Simulation summary

formula  system  method  remark  log10(reaction probability per collision from the gas) at 300 °C, site blocking by the layer ignored
reaction Ir(C2H4)2(Cp)* → Ir(cyclo[CCHCHCHCH])(C2H4)2* + H* on Ir(211) precovered with 7.7 O per nm²  surface cell area 1.82 nm²  harmonic transition-state theory on RPBE//rev-vdW-DF2  any barrier to entering the layer is left out; may be too fast, as any rise to the separated fragments isn't counted  -15.2
the reaction CH3OH* → CH3O* + H* on Ru(10-15) precovered with 8.9 O per nm²  1.35 nm² cell  harmonic transition-state theory on r²SCAN+rVV10//rev-vdW-DF2  the same calculation in rev-vdW-DF2 missed its lab check on clean surfaces' barriers; the layer rearranges into a higher form than its reference, and a lower one may exist; the search may have missed a lower arrangement of the layer; any barrier to entering the layer is left out  -5.1
reaction MoHCp(CO)3* → MoCp(CO)3* + H* on Mo(110) precovered with 9.1 CO per nm²  surface cell area 1.75 nm²  harmonic transition-state theory on rev-vdW-DF2  this method missed its lab check on clean surfaces' barriers; any barrier to entering the layer is left out; may be too fast, as any rise to the separated fragments isn't counted  0.0